Calculated properties

compound & system & functional & remark & ²H quadrupole coupling C_Q (eQV_zz/h) [MHz] & quadrupolar asymmetry parameter η$_Q$ \\
\hline
amorphous In-Ga-Zn oxide (In:Ga:Zn = 2:3:1) & H atom (neighbours Ga at 1.55 Å (which has 3 O), In at 2.19 Å (3 O); nearest O at 2.56 and 2.67 Å; H at 2.19 Å) at an O vacancy holding two H (charge 0; as two H on metals; the missing O was bonded to 1 In and 2 Ga; nearest metals In at 1.9 Å, Ga at 2.0 Å, Ga at 2.5 Å, Ga at 3.2 Å and Ga at 3.6 Å) & LAK on r2SCAN geometries & such values missed their lab check, which had only other elements; a learned potential made the glass; includes a lasting rearrangement of the glass & 0.087 & 0.15 \\
amorphous multicomponent oxide with In, Ga and Zn cations in a mole ratio of 1:4:1 & H atom (of a hydroxyl; nearest O at 0.981 and 1.97 Å; its O has Ga at 1.93 Å (which has 4 O), Zn at 1.95 Å (4 O)) at an O vacancy holding two H (charge +2; as one H on metal and a hydroxyl; the missing O was bonded to 2 Ga and 1 Zn; nearest metals Ga at 1.9 Å, Ga at 2.2 Å, Zn at 2.6 Å, Ga at 3.0 Å and Ga at 3.6 Å) & DFT (r2SCAN) & such values missed their lab check, which had only other elements; a learned potential made the glass & 0.248 & 0.06 \\
amorphous Ga-Zn oxide (Ga:Zn = 1:1) & H atom (neighbours Ga at 1.65 Å (which has 3 O), Zn at 1.84 Å (3 O); nearest O at 2.63 and 2.71 Å) at an O vacancy holding one H (charge -1; as H on metal; the missing O was bonded to 2 Ga and 2 Zn; nearest metals Ga at 1.7 Å, Zn at 2.1 Å, Ga at 2.3 Å, Zn at 2.4 Å and Zn at 2.8 Å) & HSE06 on r2SCAN geometries & such values missed their lab check, which had only other elements; a learned potential made the glass; it may ionize in a larger cell; metals trap two of the electrons & 0.067 & 0.32 \\
amorphous In-Ga mixed oxide with a molar In-to-Ga ratio of 2:1 & H atom (of a hydroxyl; nearest O at 0.982 and 1.81 Å; its O has In at 2.24 Å (which has 5 O), In at 2.29 Å (6 O), In at 2.37 Å (6 O)) at interstitial H (charge -1; as a hydroxyl; nearest metals In at 2.4 Å, In at 2.5 Å, In at 2.5 Å, In at 2.9 Å and Ga at 3.2 Å) & HSE06 on r2SCAN geometries & such values missed their lab check, which had only other elements; a learned potential made the glass; it may ionize in a larger cell; metals trap two of the electrons, and in HSE06 such forms are almost never as stable as charge +1; includes a lasting rearrangement of the glass & 0.247 & 0.05 \\
amorphous In-Zn mixed oxide with a molar In-to-Zn ratio of 1:5 & H atom (neighbours Zn at 1.65 Å (which has 3 O), Zn at 1.72 Å (3 O), Zn at 2.11 Å (4 O); nearest O at 2.50 and 2.65 Å) at interstitial H (charge -1; as H on metal; nearest metals Zn at 1.7 Å, Zn at 1.7 Å, Zn at 2.1 Å, Zn at 2.6 Å and In at 3.1 Å) & LAK on r2SCAN geometries & such values missed their lab check, which had only other elements; a learned potential made the glass; usually not the lowest form at this charge & 0.067 & 0.38 \\
amorphous multicomponent oxide with In, Ga and Zn cations in a mole ratio of 3:2:1 & H atom (of a hydroxyl; nearest O at 0.968 and 2.75 Å; its O has Zn at 2.20 Å (which has 4 O), In at 2.24 Å (6 O), In at 2.26 Å (5 O)) at interstitial H (charge -1; as a hydroxyl; nearest metals In at 2.6 Å, Zn at 2.6 Å, In at 2.7 Å, Ga at 2.8 Å and Ga at 3.0 Å) & LAK on r2SCAN geometries & such values missed their lab check, which had only other elements; a learned potential made the glass; it may ionize in a larger cell; metals trap two of the electrons, and in HSE06 such forms are almost never as stable as charge +1 & 0.303 & 0.04 \\
amorphous multicomponent oxide with In, Ga and Zn cations in a mole ratio of 3:1:2 & H atom (neighbours In at 1.86 Å (which has 4 O), In at 2.02 Å (5 O); nearest O at 2.75 and 2.78 Å) at an O vacancy holding two H (charge 0; as two H on metals; the missing O was bonded to 2 In, 1 Ga and 1 Zn; nearest metals In at 2.0 Å, In at 2.2 Å, Ga at 2.3 Å, Zn at 2.8 Å and Ga at 3.3 Å) & DFT (r2SCAN) & such values missed their lab check, which had only other elements; a learned potential made the glass; includes a lasting rearrangement of the glass & 0.055 & 0.20 \\
amorphous Ga-Zn oxide (Ga:Zn = 1:5) & H atom (of a hydroxyl; nearest O at 0.970 and 2.11 Å; its O has Zn at 2.06 Å (which has 5 O), Zn at 2.07 Å (4 O), Zn at 2.10 Å (3 O)) at interstitial H (charge -1; as a hydroxyl; nearest metals Zn at 2.3 Å, Zn at 2.3 Å, Zn at 2.4 Å, Zn at 2.4 Å and Zn at 2.5 Å) & DFT (r2SCAN) & such values missed their lab check, which had only other elements; a learned potential made the glass; it may ionize in a larger cell; metals trap two of the electrons, and in HSE06 such forms are almost never as stable as charge +1; includes a lasting rearrangement of the glass & 0.273 & 0.01 \\
amorphous multicomponent oxide with In, Ga and Zn cations in a mole ratio of 2:1:3 & H atom (of a hydroxyl; nearest O at 1.013 and 1.49 Å; its O has Zn at 1.98 Å (which has 4 O), In at 2.17 Å (6 O), Zn at 2.19 Å (5 O)) at interstitial H (charge +1; as a hydroxyl; nearest metals Zn at 2.4 Å, Zn at 2.5 Å, In at 2.5 Å, Ga at 2.7 Å and In at 2.7 Å) & LAK on r2SCAN geometries & such values missed their lab check, which had only other elements; a learned potential made the glass; includes a lasting rearrangement of the glass & 0.152 & 0.14 \\
amorphous In-Ga mixed oxide with a molar In-to-Ga ratio of 3:1 & H atom (of a hydroxyl; nearest O at 0.972 and 2.11 Å; its O has In at 2.25 Å (which has 6 O), In at 2.25 Å (6 O), In at 2.63 Å (6 O)) at interstitial H (charge +1; as a hydroxyl; nearest metals Ga at 2.5 Å, In at 2.5 Å, In at 2.6 Å, In at 2.6 Å and In at 3.1 Å) & LAK on r2SCAN geometries & such values missed their lab check, which had only other elements; a learned potential made the glass & 0.273 & 0.06 \\
amorphous In-Ga mixed oxide with a molar In-to-Ga ratio of 1:5 & H atom (of a hydroxyl; nearest O at 0.974 and 2.08 Å; its O has Ga at 1.94 Å (which has 5 O), Ga at 2.02 Å (5 O)) at interstitial H (charge +1; as a hydroxyl; nearest metals Ga at 2.4 Å, Ga at 2.5 Å, Ga at 2.9 Å, In at 3.0 Å and Ga at 3.1 Å) & LAK on r2SCAN geometries & such values missed their lab check, which had only other elements; a learned potential made the glass; includes a lasting rearrangement of the glass & 0.273 & 0.06 \\
amorphous In-Ga-Zn oxide (In:Ga:Zn = 2:1:2) & H atom (of a hydroxyl; nearest O at 0.989 and 1.64 Å; its O has Zn at 2.04 Å (which has 5 O), Zn at 2.08 Å (4 O), In at 2.26 Å (5 O)) at interstitial H (charge -1; as a hydroxyl; nearest metals Zn at 2.4 Å, Zn at 2.5 Å, In at 2.7 Å, In at 2.9 Å and In at 3.0 Å) & HSE06 on r2SCAN geometries & such values missed their lab check, which had only other elements; a learned potential made the glass; it may ionize in a larger cell; metals trap two of the electrons, and in HSE06 such forms are almost never as stable as charge +1; includes a lasting rearrangement of the glass & 0.219 & 0.04 \\
amorphous In-Ga mixed oxide with a molar In-to-Ga ratio of 1:1 & H atom (neighbours In at 1.80 Å (which has 4 O), In at 2.02 Å (5 O); nearest O at 2.62 and 2.74 Å) at interstitial H (charge -1; as H on metal; nearest metals In at 1.8 Å, In at 2.0 Å, Ga at 3.1 Å, Ga at 3.5 Å and Ga at 3.7 Å) & LAK on r2SCAN geometries & such values missed their lab check, which had only other elements; a learned potential made the glass; usually not the lowest form at this charge & 0.079 & 0.03 \\
amorphous multicomponent oxide with In, Ga and Zn cations in a mole ratio of 1:3:6 & H atom (neighbours Ga at 1.69 Å (which has 3 O), Ga at 1.70 Å (3 O); nearest O at 2.70 and 2.78 Å) at an O vacancy holding two H (charge +2; as one H on metal and a hydroxyl; the missing O was bonded to 2 Ga and 1 Zn; nearest metals Ga at 1.8 Å, Ga at 1.9 Å, Zn at 2.6 Å, Zn at 3.2 Å and Ga at 3.4 Å) & HSE06 on r2SCAN geometries & such values missed their lab check, which had only other elements; a learned potential made the glass & 0.078 & 0.34 \\
am-In$_2$O$_3$ & H atom (of a hydroxyl; nearest O at 0.980 and 1.92 Å; its O has In at 2.23 Å (which has 5 O), In at 2.31 Å (5 O), In at 2.38 Å (5 O)) at interstitial H (charge +1; as a hydroxyl; nearest metals In at 2.6 Å, In at 2.7 Å, In at 2.8 Å, In at 2.9 Å and In at 2.9 Å) & LAK on r2SCAN geometries & such values missed their lab check, which had only other elements; a learned potential made the glass & 0.246 & 0.08 \\
amorphous multicomponent oxide with In, Ga and Zn cations in a mole ratio of 1:3:2 & H atom (neighbours Zn at 1.62 Å (which has 3 O), Ga at 1.84 Å (3 O); nearest O at 2.48 and 2.67 Å) at an O vacancy holding one H (charge -1; as H on metal; the missing O was bonded to 2 Ga and 1 Zn; nearest metals Ga at 1.5 Å, Ga at 1.7 Å, Zn at 2.3 Å, Ga at 3.2 Å and Ga at 3.3 Å) & HSE06 on r2SCAN geometries & such values missed their lab check, which had only other elements; a learned potential made the glass; metals trap two of the electrons, and in HSE06 such forms are almost never as stable as charge +1 & 0.072 & 0.23 \\